Q: What does HSE give for an oxygen vacancy near the a-Al2O3/β-Ga2O3(-201) interface (0.7 Å from interface 2 in a-Al2O3, coordinated by 2 Al and 2 Ga) (remark: one site in one model; a metastable level; this method missed its lab check)?
A: The E(+1/0) − EV(β-Ga2O3) is 3.69 eV, the transition level below conduction band of β-Ga2O3 (+1/0) is 0.50 eV, the (+1/0) charge transition level above the VBM of amorphous Al2O3 is 2.98 eV and the depth of the (+1/0) defect level below the conduction band edge of amorphous Al2O3 is 2.46 eV.